Computed values

non-crystalline GeS₂, reaction S-S + HBr → S-Br + H-S of one molecule with one S-S bond, at one 2.06 Å bond picked as typical, with the attacked S bonded to 1 S and 1 Ge, and the leaving S to 1 S and 1 Ge at an angle of 102° to the bond, at the transition state | r2SCAN+rVV10 (remark: a learned potential made the glass; the highest of 2 saddles; a higher saddle may lie on the way) | distance from the attacked S to the leaving S: 2.03 Å | distance from the attacked S to the molecule's Br: 3.58 Å | distance from the molecule's Br to the transferred H: 3.05 Å | distance from the leaving S to the transferred H: 1.38 Å